First-principles data

Task: estimate the r2SCAN+D3(BJ) result for NbTa8 in I4/mmm.
Answer: DOS near EF (about ±0.4 eV) 1.275 states/eV per atom

Task: estimate the r²SCAN result for a substitutional iodine impurity at the tellurium site (I_Te) (site 2 of 7) in CdZn7SeTe7 in P1 (1-in-14 replacement).
Answer: unit-cell parameter a 4.365 Å, unit-cell parameter b 8.338 Å, c-axis lattice parameter 13.46 Å, average distance from the dopant site to its 4 nearest neighbors 2.914 Å and atomic volume change ΔΩ/Ω0 1.591 %

Task: estimate the GGA-PBEsol result for the (11-20) face of Hf3TiBi2P2 in P3m1 (thickness t = 3.8 Å).
Answer: DOS near EF (about ±0.2 eV) 0.670 states/eV per atom

Task: estimate the DSH result for Cs5H4Br in C2/m.
Answer: calculated largest gap near EF 5.612 eV and calculated gap between the highest occupied and lowest unoccupied levels 5.612 eV

Task: estimate the GGA-PBEsol result for a (110) film of Ti4MnIr (about 8 Å thick).
Answer: DOS near EF (about ±0.2 eV) 0.966 states/eV per atom and largest local magnetic moment (spin contribution) 0.000 μ_B

Q: What does GGA-PBEsol give for Ti3SnC in P4/mbm (remark: without LO-TO splitting)?
A: The ω_max(Γ) is 636 cm^-1.

Task: estimate the HSEsol result for the (010) surface of SrMgSn in Pnma (9.7 Å film).
Answer: calculated direct gap Eg,dir 0.386 eV

Task: estimate the r²SCAN result for a neutral Ga vacancy in Ba2GaAsO in P-1 (30-atom cell, from the pure elements).
Answer: formation enthalpy 1.26 eV